crystal  system  theory  remark  result
H-terminated Si(100)-(2×1) with one H per dimer atom  reaction Si-H* + Si2Cl6 → Si-Cl* + SiH(SiCl3)Cl2 (ligand's swap with surface hydrogen; SiCl3 = trichlorosilyl), computational cell spanning 1.18 nm^2  r²SCAN+rVV10  -  zero-point energy correction to the activation barrier from the adsorbed state -0.02 eV; ΔE_ZPE of the TS, referenced to infinitely separated reactants -0.01 eV; zero-point vibrational energy (ZPVE) correction to the adsorption energy prior to reaction 0.02 eV; zero-point energy correction to the reaction energy (separated reactants to separated products) 0.01 eV
amorphous SiO2 with 4.1 OH per nm²  etch step (*O)2SiCl2 + HCl(g) → (*O)SiCl3 + *OH (HCl breaking the Si-O back bond; once the site has reacted with 1 HCl), at the Si that starts bonded to O at 1.60, O at 1.61, Cl at 2.03 and Cl at 2.04 Å, whose 1.61 Å bond breaks, 1.45 nm² cell  r²SCAN+rVV10  one patch of a glass that a learned potential made; one site of one small amorphous model; the surface is metastable, as it has a lower form  ZPE correction to the activation energy from the adsorbed state -0.02 eV; vibrational zero-point correction to the saddle-point energy relative to the infinitely separated reactants 0.03 eV; zero-point contribution to the adsorption energy of the reactant 0.05 eV; zero-point energy difference, product minus isolated reactants 0.12 eV
clean Si(001)-(2×1) with a single substitutional Ge in the top layer, at the nearest equivalent site not directly bonded to the reaction site  reaction SiH2Cl2(g) → SiHCl2* + H* (dissociative adsorption) at the two atoms of one dimer (bare Si and bare Si), 2.36 nm² simulation cell  r²SCAN+rVV10  -  zero-point energy correction to the activation energy from the adsorbed state -0.02 eV; ZPE contribution to the saddle-point energy relative to the separated reactants -0.01 eV; ZPE contribution to the adsorption energy of the precursor state before reaction 0.01 eV; zero-point vibrational contribution to the energy of reaction, with the separated reactants as the zero of energy and the product as the final state 0.02 eV